Simulation summary

antiperovskite InSc$_{3}$N, at 1.5 GPa by DFT-LDA → average DOS within approximately ±0.2 eV of the Fermi level 0.472 states/eV per atom
AgPd$_{2}$IrO$_{6}$ [R3, no. 146] by vdW-DF-cx → average DOS within approximately ±0.2 eV of the Fermi level 0.658 states/eV per atom